Q: What does GGA-PBEsol give for Ni6Ge2Si [P-62m, hexagonal] (biaxially strained by -2% in the (0001) plane)?
A: The lattice parameter along the a axis is 6.242 Å, the c-axis lattice parameter is 3.033 Å, the density is 8.525 g/cm³, the nearest-neighbor distance averaged over all atoms is 2.307 Å, the minimum first-shell distance around Ni is 2.248 Å and the distance from Ni to its farthest first-shell neighbor is 3.033 Å.